Calculated properties

HSE06@PBE predicts that LaLuAl₂O₆ in #51 has a computed band gap of 6.0 eV. HSE06@PBE gives In₂GaAl₅N₈ in #156 ((0001) plane strained biaxially by +0.8%) a computed band gap of 2.0 eV.